DFT results

Au1 Br6 Os1 [C2/m] was studied in r2SCAN+rVV10, where its hole effective mass at 9° from [101] equals 1.3 mₑ, its m*_h,b equals 2.5 mₑ and its hole effective mass at 8° from [10−1] equals 10 mₑ.
(H3O)Br·2H2O [P1] was studied in r2SCAN+rVV10, where its hole effective mass at 7° from the a axis equals 2.5 mₑ and its effective hole mass along a direction tilted 8° from the c axis equals 5.7 mₑ.